Computed values

## NiPt2W (I-4m2)
HSE results
remark: without LO-TO splitting
highest zone-center phonon frequency: 218 cm-1